Q: What does DFT (r2SCAN) give for the yttrium silver telluride YAgTe2 (P-3m1, No. 164)?
A: The calculated lowest direct bandgap is 1.458 eV.

Q: What does DFT (r2SCAN) give for CsBrF2 (P63/mmc, No. 194)?
A: The orientationally averaged electronic relative permittivity ε_r,∞ is 2.123, the static refractive index n(0) averaged over directions is 1.457 and the signed birefringence (n_ε − n_ω) is 0.179.

Task: estimate the PET-OMat-S (machine-learned potential) result for ZrPt8 intermetallic (I4/mmm, No. 139).
Answer: E_form -0.52 eV/atom

Task: estimate the DFT (LDA) result for Ca3Mg intermetallic (P63/mmc, No. 194).
Answer: E_form -0.03 eV/atom